{"compound": "Sc2NiAl4Ge2", "space_group": "I4/mmm", "method": "WC", "mean density of states in a window of roughly ±0.2 eV centred on EF [states/eV per atom]": 0.355}
{"compound": "BaPdSn2", "space_group": "C2/c", "method": "DFT (r2SCAN)", "mean density of states in a window of roughly ±0.2 eV centred on EF [states/eV per atom]": 0.545, "relative energy vs. the Cmcm polymorph [meV/atom]": 78.08}
{"compound": "B2 IrAl", "space_group": "Pm-3m", "system": "-0.75% biaxial strain in the (111) plane", "method": "GW (G0W0@PBE)", "mean density of states in a window of roughly ±0.2 eV centred on EF [states/eV per atom]": 0.237}
{"compound": "Pt2ZnSi2", "space_group": "C2/m", "method": "DFT (PBEsol)", "mean density of states in a window of roughly ±0.2 eV centred on EF [states/eV per atom]": 0.284, "arithmetic mean of the Voigt and Reuss shear moduli [GPa]": 60.73, "polycrystalline Young's modulus (Hill) [GPa]": 161.9, "polycrystalline Poisson's ratio ν (Hill average)": 0.333, "longitudinal sound velocity vl (polycrystalline) [km s⁻¹]": 4.759, "aggregate shear-wave velocity VS [km s⁻¹]": 2.382}